Ni at the Σ3 (112) coherent twin (symmetric tilt about [1-10]) in bcc Mo, substituting for Mo, 8.22 solute atoms per nm²; r2SCAN; min. Ni-Mo interatomic distance, d_min 2.53 Å; nearest-neighbor Ni-Ni distance (shortest) 2.73 Å; q_Bader(Ni solute) -0.39 e; solute-induced expansion normal to the boundary (relative to the clean boundary) -0.30 Å